DFT results

Within r2SCAN+rVV10, cubic CoCr2O4(100)/monoclinic Ga2O3(100) is found to have a work of separation (WoS) of 1.08 J m-2, a minimum atom–atom distance between film and substrate of 1.94 Å and an interfacial dipole shift of 0.376 eV.
Sc5In2Si (space group I4/mcm) was studied in r2SCAN, where its bulk elastic modulus equals 73 GPa.
Within r2SCAN+rVV10 with HSE06 band edges, the tetragonal RbAlF4(001)/4H SiC(11-20) heterointerface is found to have a valence band lineup (RbAlF4 measured from SiC) of -1.68 eV and a conduction band lineup (RbAlF4 measured from SiC) of 4.84 eV.
Within r2SCAN+rVV10 with HSE06 band edges, the α-CdP2(100)/palmierite-type Sr3V2O8(01-12) heterointerface is found to have a valence band lineup (CdP2 measured from Sr3V2O8) of 3.10 eV and a conduction band lineup (CdP2 measured from Sr3V2O8) of -0.0148 eV.